First-principles data

GGA-PBEsol predicts that Ti,C-codoped wurtzite Al<sub>0.67</sub>Sc<sub>0.33</sub>N with 4.17% of the cation sites occupied by Ti and 4.17% of the anion sites by C (stress-free, Al<sub>30</sub>Sc<sub>16</sub>Ti<sub>2</sub>C<sub>2</sub>N<sub>46</sub> SQS supercell, one configuration) (remark: the same calculation in HSE06 missed its lab check) has a theoretical band-gap energy (counting any defect levels) of 2.66 eV.